Simulation summary

Within r2SCAN, W17InP2 in P4/mmm, no. 123 is found to have a ΔH_f of 0.0 eV/atom.